Computed values

BeK4P2 (#166), beryllium self-interstitial, at the allowed chemical potentials that minimize its formation energy by r2SCAN+rVV10 with HSE06 band edges => formation energy at the VBM for charge state +2 -0.01 eV, formation energy at the VBM for charge state 0 2.62 eV
ordered Hf0.5Zr0.5O2 (#7), complex of aluminum on the hafnium site and carbon on the oxygen site, atomically ordered alloy by r²SCAN => charge-state transition level (+3/0) referenced to the VBM 2.59 eV, charge-state transition level (0/-3) referenced to the VBM 2.75 eV
NdKGeS4 (#4), (001) facet, top layer K, then S, from the bulk band edges by r2SCAN+rVV10 (remark: 4f levels left out) => E_vac − E_VBM 4.5 eV
alpha-Al2O3 (#167), complex of zinc on the aluminum site and interstitial copper by HSE (remark: Zn_Al–Cu_i can rearrange into a lower defect) => binding energy (E_F = E_v + E_g/2, > 0 is attractive) 0.76 eV, binding energy (neutral defects, > 0 is attractive) 7.45 eV
CaCu5 (P6/mmm), (10-11) surface, ending in half a plane of Cu over Cu and CaCu2 by r²SCAN => directionally averaged tensile surface stress 0.8 N/m
monoclinic ZrO2, complex of carbon on the oxygen site and lanthanum on the zirconium site by r²SCAN (remark: the host may rearrange around C_O(+4)) => binding energy ((C_O–La_Zr)^{+3} from C_O^{+4} + La_Zr^{-1}, > 0 is attractive) 1.38 eV
AlSiTe3 (#162) by HSE => calculated single-layer band gap 1.98 eV
V5Ba5O14 (#164), (10-10) facet, top layer Ba2VO2, then O, from the bulk band edges by r²SCAN => CBM depth below vacuum 1.9 eV